Computed values

Compound & Symmetry & Functional & Result \\
\hline
CaBi2S4 & C2/m & r²SCAN+rVV10 & formation energy -1.01 eV per atom \\
LaScSi & I4/mmm & r2SCAN & largest atomic moment 0.25 μB; magnetisation 0.15 T; size of the spin polarisation at Fermi level 60 % \\